Calculations on v<sub>Ir</sub> in AsBiIr<sub>2</sub>Ti<sub>2</sub> (space group Pm) (Wyckoff position 1a (0.74, 0, 0.01)) with r2SCAN with HSE06 band edges yield a zero phonon line (hole capture at charge 0) of 0.79 eV, a relaxation energy (hole capture at charge 0) of 0.14 eV, a mean phonon energy (hole capture at charge 0) of 20 meV, a lower bound on the Huang Rhys factor (hole capture at charge 0) of 7.0, a classical barrier to nonradiative capture (hole capture at charge 0) of 0.78 eV and an emission peak if radiative (hole capture at charge 0) of 0.65 eV.